{"formula": "ordered Mg0.5Zn0.5Se", "sg": "R-3m", "case": "+3.38% shear, axes [11-20] and [0001]", "xc": "DFT-r2SCAN", "remark": "doubtful", "directional harmonic mean hole mass ⟨1/mh*⟩⁻¹ [m0]": 0.536}
{"formula": "GaAs", "case": "+2.25% shear, axes [110] and [001]", "xc": "mBJ+SOC", "directional harmonic mean hole mass ⟨1/mh*⟩⁻¹ [m0]": 0.173, "experimental value": "unstrained GaAs (F-43m): hole mass 0.5 m_e (298 K)"}
{"formula": "GaAlP2", "sg": "P-4m2", "case": "+2% biaxial strain in the (001) plane, other dimensions held", "xc": "DFT-PBEsol", "directional harmonic mean hole mass ⟨1/mh*⟩⁻¹ [m0]": 0.280, "strain energy [meV atom⁻¹]": 8.755}
{"formula": "ordered K0.5Li0.5Br", "sg": "P4/mmm", "xc": "DFT-PBE", "directional harmonic mean hole mass ⟨1/mh*⟩⁻¹ [m0]": 1.177}
{"formula": "TiSiC2", "sg": "P3m1", "case": "+2.25% uniaxial strain parallel to [11-20]", "xc": "DFT-PBEsol", "directional harmonic mean hole mass ⟨1/mh*⟩⁻¹ [m0]": 0.331, "arithmetic mean of the Voigt and Reuss shear moduli [GPa]": 76.92, "Hill-averaged Young's modulus [GPa]": 200.3, "strain energy [meV atom⁻¹]": 4.080, "uniaxial stress (+ tensile, − compressive) [GPa]": 5.018}
{"formula": "BaCd3F8", "sg": "Pm-3m", "xc": "DFT-PBEsol", "remark": "doubtful", "directional harmonic mean hole mass ⟨1/mh*⟩⁻¹ [m0]": 2.637}
{"formula": "ordered Mg0.5Zn0.5O", "sg": "P-4m2", "case": "ε_biax = -0.8% in the (100) plane", "xc": "DFT-PBE", "directional harmonic mean hole mass ⟨1/mh*⟩⁻¹ [m0]": 0.818, "strain energy [meV atom⁻¹]": 1.164, "mean in-plane stress σ∥ (positive = tensile) [GPa]": -1.693}
{"formula": "In2AlSbAs2", "sg": "I-4m2", "xc": "DFT-r2SCAN", "directional harmonic mean hole mass ⟨1/mh*⟩⁻¹ [m0]": 0.094}
{"formula": "ordered Sc0.5In0.5N", "sg": "P4/nmm", "xc": "LAK", "directional harmonic mean hole mass ⟨1/mh*⟩⁻¹ [m0]": 0.528}
{"formula": "KO3Br", "sg": "R3m", "case": "ε_biax = +1.2% in the (0001) plane", "xc": "GLLB-SC", "directional harmonic mean hole mass ⟨1/mh*⟩⁻¹ [m0]": 1.417}
{"formula": "rock-salt CaS", "sg": "Fm-3m", "case": "-1% uniaxial strain along [001]", "xc": "PBEsol+D3", "directional harmonic mean hole mass ⟨1/mh*⟩⁻¹ [m0]": 0.454}
{"formula": "BN", "sg": "P-6m2", "case": "-4.5% equibiaxial strain in (0001), other strain components zero", "xc": "optB88-vdW", "remark": "doubtful", "directional harmonic mean hole mass ⟨1/mh*⟩⁻¹ [m0]": 0.869}